Crystal; Symmetry; Case; Theory; Remark; Result
Sr₃P₆O₆N₈; P3̄; C incorporated on the N sublattice, 2d site at (1/3, 2/3, 0.58); r2SCAN with HSE06 band edges; further charges may be stable; "transition level above valence band (0/-1) 1.37 eV; transition level below conduction band (0/-1) 4.64 eV"
magnesite (MgCO₃); R3̄c; O vacancy; DD-RSH-CAM; -; "transition level above valence band (+2/+1) 4.05 eV; transition level below conduction band (+2/+1) 6.10 eV; transition level above valence band (+1/0) 4.86 eV; transition level below conduction band (+1/0) 5.28 eV; transition level above valence band (0/-1) 8.37 eV; transition level below conduction band (0/-1) 1.77 eV"
ordered MgSe₀.₈S₀.₂; Immm; S vacancy; r2SCAN with HSE06 band edges; further charges may be stable; "transition level above valence band (+2/+1) 1.98 eV; transition level below conduction band (+2/+1) 0.72 eV; transition level above valence band (+1/0) 2.23 eV; transition level below conduction band (+1/0) 0.47 eV"
HfO₂; Pca2₁; Al incorporated on the Hf sublattice; r2SCAN with HSE06 band edges; further charges may be stable; "transition level above valence band (+1/-1) 1.10 eV; transition level below conduction band (+1/-1) 4.98 eV"
Cu₆Hg₃As₄S₁₂; R3; F incorporated on the S sublattice, 9b site (0.11, 0.34, 0.72); r2SCAN with HSE06 band edges; -; "transition level above valence band (+1/-1) 0.38 eV; transition level below conduction band (+1/-1) 0.87 eV"
Li₃SbO₄; P2/c; native O interstitial; hybrid DFT (HSE06); -; "transition level above valence band (+1/0) 1.97 eV; transition level below conduction band (+1/0) 3.17 eV; transition level above valence band (0/-2) 4.11 eV; transition level below conduction band (0/-2) 1.03 eV"
spinel ZnIn₂O₄; Fd3̄m; native Zn interstitial; r2SCAN with HSE06 band edges; further charges may be stable; "transition level above valence band (+2/+1) 2.84 eV; transition level below conduction band (+2/+1) 0.11 eV; transition level above valence band (+1/0) 2.92 eV; transition level below conduction band (+1/0) 0.03 eV"
Sr₂Sb₂O₂Se₃; C2/m; Li incorporated on the Sr sublattice; r2SCAN with HSE06 band edges; By its imaginary polar vibration the perfect crystal would distort at 0 K, and these numbers are for the undistorted form; "transition level above valence band (0/-1) 0.00 eV; transition level below conduction band (0/-1) 1.16 eV"
ordered Mg₀.₅Cd₀.₅O; R3m; In incorporated on the Cd sublattice; r2SCAN with HSE06 band edges; -; "transition level above valence band (+1/0) 2.12 eV; transition level below conduction band (+1/0) 0.06 eV"
wurtzite AlN; P6₃mc; Ca incorporated on the Al sublattice adjacent to Si incorporated on the Al sublattice; PBE0; -; "transition level above valence band (+2/+1) 0.41 eV; transition level above valence band (+1/0) 1.06 eV"
baddeleyite (ZrO₂); -; Al incorporated on the Zr sublattice adjacent to Ga incorporated on the Zr sublattice; DFT (r2SCAN); -; transition level above valence band (0/-2) 0.85 eV
CdGaON; Pca2₁; Ga antisite on the Cd site; hybrid DFT (HSE06); -; "transition level above valence band (+1/0) 1.63 eV; transition level below conduction band (+1/0) 0.02 eV"
Ba₂GeTe₂Se₂; P2₁/m; Te vacancy, atomic position 2e: 0.61, 0.25, 0.91; r2SCAN+rVV10 with HSE06 band edges; further charges may be stable; "transition level above valence band (+1/0) 0.13 eV; transition level below conduction band (+1/0) 1.43 eV"
chalcopyrite CdGeP2; I-42d; interstitial Ge; hybrid DFT (HSE06); further charges may be stable; "transition level above valence band (+2/0) 0.84 eV; transition level below conduction band (+2/0) 0.83 eV"
B1 BaO; -; O vacancy; hybrid DFT (HSE06); further charges may be stable; "transition level above valence band (+2/+1) 2.24 eV; transition level below conduction band (+2/+1) 1.09 eV"
Zr₃O₃N₂; Cm; Al incorporated on the Zr sublattice, Wyckoff position 2a (0.72, 0, 0.87); r2SCAN with HSE06 band edges; further charges may be stable; "transition level above valence band (0/-1) 0.45 eV; transition level below conduction band (0/-1) 3.43 eV"